- tetragonal ordered AlSb0.5As0.5 [P-4m2], Sc replacing Al, atomically ordered alloy, growth limit most favourable to defect formation, scandium and aluminum chemical potentials of -2.02 and 0 eV, respectively, measured from the elements: r2SCAN+rVV10 with HSE06 band edges (remark: not checked against measurements) energy of formation for net charge 0 with the electron chemical potential at the VBM 1.51 eV, energy of formation for net charge -1 with the electron chemical potential at the VBM 3.26 eV, energy of defect formation with the Fermi level at the gap centre 1.51 eV
- monoclinic BiSbTe3 [P2/m], Sn replacing Sb, atomically ordered alloy: HSE06 (remark: this method missed its lab check) highest thermodynamically stable charge state 0.00 e, lowest stable net charge -1 e
- Ir(C2H4)2(O2C5H7) adsorbed on CH3-precovered Ir(211) at 6.6 CH3 nm⁻², 1.82 nm² cell, acac: acetylacetonate: optB88-vdW//rev-vdW-DF2 (remark: the same calculation in rev-vdW-DF2 missed its lab check on clean surfaces) E_ad (negative = bound) -1.02 eV
- ferroelectric LiNbO3, Br replacing O: r2SCAN with HSE06 band edges (remark: a further charge may be stable; this method missed its lab check) highest thermodynamically stable charge state 7 e, lowest stable net charge 0.00 e
- tetragonal Mo2N [I4_1/amd], Pt replacing N: r²SCAN (remark: not checked against measurements; the host's order may not be its lowest; the perfect host can distort, which makes this less sure; the ideal crystal is unstable in this method) E_sol(Pt) vs. bulk Pt and N2 5.85 eV
- 2-atom Fe nucleus on a substrate-free MoS2 monolayer with one S vacancy for every 16 top S sites, not reacted with the substrate: HSE06+D3(BJ)//r2SCAN+rVV10 (remark: the same calculation in r2SCAN+rVV10 missed its lab check; only one of the forms has an atom in the vacancy; its magnetic state differs between methods) E_upright/heaped − E_flat 1.92 eV
- rock-salt NZr [Fm-3m], Ta replacing Zr: PBEsol (remark: not checked against measurements) formation energy change ΔE_form for a -1.5% hydrostatic change in cell volume -81 meV, formation energy change ΔE_form for a +1.5% hydrostatic change in cell volume 79 meV, formation energy relative to the unstrained crystal at -2% biaxial strain in the (001) plane -182 meV, formation energy relative to the unstrained crystal at +2% biaxial strain in the (001) plane 164 meV, change in defect formation energy at -1% strain under uniaxial stress along [100] -37 meV, change in defect formation energy at +1% strain under uniaxial stress along [100] 35 meV
- amorphous SiO2 surface model (OH coverage = 4.1 nm⁻²), band of the Si-O stretch of OH bonded to Hf and Si (one mode per cell) at the reacting site after the step O-H* + HfCl4 → O-HfCl3* + HCl, in-plane cell area of 1.5 nm²: r2SCAN+rVV10 (remark: not checked against measurements; one small patch, and a learned potential made the glass; the product may have lower forms) IR intensity per cell with the field normal to the surface 16 km/mol
- BH3(ad) on a Ru(10-15) slab preloaded with 1.8 acac ligands per nm², 1.69 nm² cell, acac: acetylacetonate: r2SCAN+rVV10//rev-vdW-DF2 (remark: the same calculation in rev-vdW-DF2 missed its lab check on clean surfaces; the clean surface's cell may differ in width) ΔE_ads relative to the clean surface (positive = weaker adsorption) -0.01 eV
- interstitial O near the interface of SiO2 on Si(110), 1.7 Å into the Si from interface 1, bonded to 2 Si at charge 0, bonded to 2 Si at charge -2: HSE06 (remark: one site in one model; one charge is only metastable; its rebonding leaves an atom further out short of a bond; the defect moves or rebonds away from this site; its depth differs with its charge; this method missed its lab check) 0/-1 trap level above the silicon valence band edge 3.92 eV, E_C − E_t (0/-1, Si) -2.79 eV, 0/-1 trap level above the valence band edge of amorphous SiO2 7.45 eV, (0/-1) charge transition level below the CBM of amorphous SiO2 0.02 eV, 0/-2 trap level above the silicon valence band edge 2.43 eV, E_C − E_t (0/-2, Si) -1.31 eV
- bare monoclinic-phase HfO2 (001) substrate, surface O atom (bonded to 2 Hf; 0.1 Å below the adsorbate-free surface's top heavy atom) beside intact adsorbed RuCp2, coverage = 0.95/nm2: HSE06 ΔSCF on r2SCAN+rVV10 geometries (remark: its lab check passed, but had no case like this; the surface is metastable, as it has a lower form; a bond of the surface opens) O 1s binding energy (referenced to the vacuum level of the adsorbate-free surface, calibrated to one measured line) 534.80 eV, O 1s relative binding energy (substrate line set to zero) -1.25 eV
- cleavage of the Si–Ge bond by HF in water for the SiH(GeH3)F-GeH3 cluster model of SiGe, 3 additional explicit H₂O, etchant at 1 mol L⁻¹, associative reaction path: LC-ωPBE-D3(BJ)/SMD//B3LYP-D4 (remark: this method missed its lab check; in ωB97M-V/SMD it lies below a neighboring minimum, so is no barrier from that side) ΔG_TS1 referenced to the separate reactants (Si–F bond making and H transfer, T = 25 °C) 27.7 kJ/mol, ΔG(TS3, H transfer) vs. separated reactants at 25 °C 66.9 kJ/mol
- HfZrO4 [Pc], Y on Hf's site next to interstitial H, an ordered alloy, in its lowest form at each charge: HSE06 (remark: not checked against measurements) relaxation volume in charge state +1 with the Fermi level at the valence band maximum 9.1 Å^3, trace of the relaxation volume tensor for q = +1, E_F at the CBM 10.8 Å^3
- transition state of the gas-phase ligand exchange Rh(hfac)(CO)2 + AlH(CH3)2 → RhH(CO)2 + Al(hfac)(CH3)2, singlet path, step 1 of 2; hfac: hexafluoroacetylacetonate: ωB97X-D3(BJ) Al-O bond distance (bond that forms during the reaction) 2.62 Å, Mayer bond order (MBO) of the Al–O bond created during the reaction 0.05
- bare Cu(111), Si atom (bonded to 4 O) of intact adsorbed Si(OEt)4, coverage 0.67 per nm²: r2SCAN+rVV10 minimum bond distance r_min(Si–O) 1.62 Å, maximum bond distance r_max(Si–O) 1.63 Å, height above the topmost non-hydrogen atom of the adsorbate-free surface 3.0 Å
- HF/Si(111)-(2×2) (adatoms plus rest atoms) at 3.9 HF nm⁻², from the clean surface, surface area of 1.53 nm² per cell: r2SCAN+rVV10 (remark: a rebuilt layer, which a real surface needn't reach; from a provisional projection) bond-averaged F-Si ICOHP for added F atoms with Si coordination number 1 -8.23 eV, average F–Si ICOBI of added F atoms coordinated to 1 Si 0.67